Calculated properties

Formula, Symmetry, Case, Method, Remark, Result
vacuum-separated ZrO₂ (1̄11) slab containing 6 cation layers and constructed from the monoclinic structure (space group P21/c), -, "with 2 H2O taken up on each face, doped with 1 Al for Zr and 1 interstitial H per 44 Å² cell, dopants in the outermost cation layer", r2SCAN+rVV10, not checked against measurements, "E_sol (from α-Al2O3 and H₂O, releasing m-ZrO₂) 0.123 eV per Al"
molybdenum silicide (MoSi₂), I4/mmm, "molybdenum atoms randomly occupying silicon lattice sites, 12.2 per 100 lattice sites, i.e. 18% of the Si sublattice, ferromagnetic initialization", DFT (PBEsol), "a cell changed shape, which a film might not allow; relaxed without spin", minimum interatomic distance r_min for Mo-Mo pairs 2.39 Å; minimum Mo–Si nearest-neighbor distance 2.43 Å; minimum interatomic distance r_min for Si-Si pairs 2.49 Å
4H-SiC, -, "Si_C–C_Si pair, 4H polytype, charge +1, spin 1/2, on the hexagonal site of C and the quasi-cubic site of Si, about Cs symmetry, nucleus: Si with 1 C at 1.84 Å and 3 Si at 2.21 to 2.27 Å, part of the defect and with the most spin", HSE06 hybrid DFT, the isotropic part lacks core polarization, ²⁹Si isotropic hyperfine coupling constant -14.0 MHz; b(²⁹Si) (A∥ = a + 2b) -44.8 MHz
reaction Cu(hfac)(cod)* → Cu(cyclo[CH2CH2CHCHCH2CHCHCH])(hfac)* + H* on Al-terminated θ-CuAl2(001) precovered with 13.7 H per nm², -, "1.83 nm² cell, cod: 1,5-cyclooctadiene, hfac: hexafluoroacetylacetonate", r2SCAN+rVV10//rev-vdW-DF2, "the same calculation in rev-vdW-DF2 missed its lab check on clean surfaces' barriers; the surface itself rearranges; the layer rearranges into a higher form than its reference, and a lower one may exist; an adsorbed state may be short-lived; it may split as it lands; may include a further rebuilding of the surface", activation energy (E_a) relative to the adsorbed reactant state 2.12 eV
rearranged form of bare β-Si3N4(0001), -, "recoil ejection of Si from the surface, kick along the outward normal to the Si atom, which has 3 Si-N bonds to the surface and lies 0.66 Å below the highest atom, 1.50 nm² cell at 0 K, one trajectory after a recoil of 17.81 eV, the departing fragment being the kicked atoms with any ligands that hung on them, less any that have broken away", r2SCAN molecular dynamics, -, restoring force on the departing fragment at 4.96 fs 5.35 eV/Å; restoring force on the departing fragment at 10.27 fs 3.15 eV/Å; restoring force on the departing fragment at 14.92 fs 3.60 eV/Å; restoring force on the departing fragment at 20.92 fs 5.38 eV/Å; restoring force on the departing fragment at 27.77 fs 5.35 eV/Å; restoring force on the departing fragment at 34.46 fs 4.44 eV/Å
cubic SrTiO3, Pm-3m, "Cd on Sr's site, with the pure elements as reservoirs", r2SCAN with HSE06 band edges, not checked against measurements, defect formation energy at mid-gap 5.24 eV; most stable charge state with the Fermi level at midgap 0.00 e
2H-AlN, -, "C_N–C_N pair, charge -1, spin 1/2, about Cs symmetry, nucleus: Al with 3 N at 1.90 to 1.91 Å and 1 C at 1.96 Å, 4.71 Å from the atom with the most spin", DD-PBE0 on HSE06 geometries, the isotropic part lacks core polarization, ²⁷Al Fermi contact coupling A_iso 66.4 MHz; ²⁷Al dipolar hyperfine coupling b (A_∥ = a_iso + 2b) 10.3 MHz
quartz (SiO₂), P3₂21, "Hᵢ–Al_Si pair, total magnetic moment 1 μB for q = -1 and 0 μB for q = -2", DD-r2SCAN, one charge is never the lowest (negative U); the pair isn't bound at some charges; such values missed their lab check, "vertical emission energy for radiative electron capture at charge state -1 0.16 eV; vertical photoionisation energy for electron release from charge state -2 5.63 eV; vertical emission energy for radiative capture of a hole by the defect in charge state -2 4.95 eV; vertical optical ionization energy, hole to the valence band, initial charge state -1 10.42 eV"
monoclinic HfO₂, -, "Oᵢ–Hᵢ pair, spin-polarized, total moment 1 μB at charge state +2 and 0 μB at charge state +1, not the lowest-energy structure but a metastable one at charge state +1", r2SCAN + one-dimensional multiphonon theory with HSE06 coupling, "the pair isn't bound at some charges; one vibration describes it poorly; one charge is only metastable; the host also self-traps holes; from an extrapolated curve; such values missed their lab check badly, and real capture can be far faster", "direct non-radiative multiphonon capture cross-section for holes at 300 K, defect initially in charge state +1 1.5e-21 cm²"
"Mg/Mo co-substituted Pca2₁ HfO₂ (Mg on 3.12% of cation sites, Mo on 3.12% of cation sites)", -, "fully relaxed, one Hf₃₀MgMoO₆₄ special quasirandom structure (SQS), single-domain, x_1 along the long axis and x_3 along P, with P referenced to fluorite", DFT (PBEsol), not checked against measurements, elastic constant C44 86 GPa; elastic constant C55 86 GPa; elastic constant C66 124 GPa
"Si₀.₅Ge₀.₅(100) with every Si–Ge dimer saturated by OH (on Si) and H (on Ge), adjacent dimers in a row oppositely oriented", -, "reacted F2 (split into 2 × F (on Si)), areal coverage of 0.82 per square nanometer", r2SCAN on r2SCAN+rVV10 geometries, one random arrangement of the alloy; other products may be lower, "vacuum level (VL) shift due to the adsorbate, referenced to the adsorbate-free surface 0.45 eV"
niobium carbide (NbC), Fm3̄m, "vacancy-mediated migration of Y, occupying the Nb lattice site, associated with a missing Nb atom", r2SCAN meta-GGA, -, QTAIM (Bader) net atomic charge of Y at the saddle point 1.76 e; local magnetic moment on Y in the transition state 0 μ_B; relaxation volume at the saddle point 12.4 Å3; shortest Y–C separation in the transition-state geometry 2.31 Å